DFT results

* tetragonal Ga1 Ta1 Zn2 [P4/mmm, No. 123]: r2SCAN net magnetic moment μ 0.00 μB per atom